DFT results

V4ZnC2Sb (space group P-6m2) | DFT (r2SCAN) (remark: doubtful) | resistivity from phonons at 300 K (in the basal plane) 114.5 μΩ cm | resistivity from phonons at 300 K (along c) 129.1 μΩ cm | electron-phonon coupling constant λ 1.053 | electrons' mean free path at 300 K 1.431 nm
LaY2HfO (space group P4/mmm) | DFT (r2SCAN) | resistivity from phonons at 300 K (in the basal plane) 76.94 μΩ cm | resistivity from phonons at 300 K (along c) 54.43 μΩ cm | electron-phonon coupling constant λ 0.761 | electrons' mean free path at 300 K 2.481 nm
Ti5MoAu2 (space group P-4m2) | DFT (r2SCAN) | resistivity from phonons at 300 K (in the basal plane) 46.07 μΩ cm | resistivity from phonons at 300 K (along c) 83.66 μΩ cm | electron-phonon coupling constant λ 0.403 | electrons' mean free path at 300 K 3.515 nm
TiAuB (space group P-3m1) | DFT (r2SCAN) | resistivity from phonons at 300 K (in the basal plane) 34.62 μΩ cm | resistivity from phonons at 300 K (along c) 37.41 μΩ cm | electron-phonon coupling constant λ 0.255 | electrons' mean free path at 300 K 7.396 nm
CuZrSn (space group P63mc) | DFT (r2SCAN) | resistivity from phonons at 300 K (in the basal plane) 105.0 μΩ cm | resistivity from phonons at 300 K (along c) 21.94 μΩ cm | electron-phonon coupling constant λ 0.338 | electrons' mean free path at 300 K 6.089 nm
V4AgAlC2 (space group P-6m2) | DFT (r2SCAN) | resistivity from phonons at 300 K (in the basal plane) 25.62 μΩ cm | resistivity from phonons at 300 K (along c) 82.25 μΩ cm | electron-phonon coupling constant λ 0.311 | electrons' mean free path at 300 K 5.547 nm
Ni3ZnAl2 (space group P4/mmm) | DFT (r2SCAN) | resistivity from phonons at 300 K (in the basal plane) 7.080 μΩ cm | resistivity from phonons at 300 K (along c) 7.344 μΩ cm | electron-phonon coupling constant λ 0.271 | electrons' mean free path at 300 K 14.15 nm
BaZnGa2Mg (space group I-4m2), lattice parameters set to BaZnGa2Al values | DFT (r2SCAN) | resistivity from phonons at 300 K (in the basal plane) 19.79 μΩ cm | resistivity from phonons at 300 K (along c) 15.51 μΩ cm | electron-phonon coupling constant λ 0.377 | electrons' mean free path at 300 K 9.267 nm
ZrTaNb4N6 (space group P-6m2) | DFT (r2SCAN) | resistivity from phonons at 300 K (in the basal plane) 28.68 μΩ cm | resistivity from phonons at 300 K (along c) 43.19 μΩ cm | electron-phonon coupling constant λ 0.237 | electrons' mean free path at 300 K 9.760 nm
ScHfZn4 (space group P4/mmm) | DFT (r2SCAN) | resistivity from phonons at 300 K (in the basal plane) 16.15 μΩ cm | resistivity from phonons at 300 K (along c) 21.70 μΩ cm | electron-phonon coupling constant λ 0.398 | electrons' mean free path at 300 K 6.053 nm
TiTa2Nb5 (space group I4/mmm), lattice parameters set to TiTa2W5 values | DFT (PBEsol) | resistivity from phonons at 300 K (in the basal plane) 19.07 μΩ cm | resistivity from phonons at 300 K (along c) 19.46 μΩ cm | electron-phonon coupling constant λ 1.085 | electrons' mean free path at 300 K 2.711 nm
SrSi (space group R-3m) | DFT (r2SCAN) | resistivity from phonons at 300 K (in the basal plane) 11.33 μΩ cm | resistivity from phonons at 300 K (along c) 159.7 μΩ cm | electron-phonon coupling constant λ 0.390 | electrons' mean free path at 300 K 14.48 nm